KBa3 [Fm-3m] by LDA (VWN) (remark: doubtful: it includes the strain energy of another functional's geometry) => energy of mixing from K and Ba in the Im-3m structure 127.3 meV/atom
K$_3$Ba [Fm-3m, cubic] by LDA (VWN) (remark: doubtful: it includes the strain energy of another functional's geometry) => energy of mixing from K and Ba in the Im-3m structure 134.2 meV/atom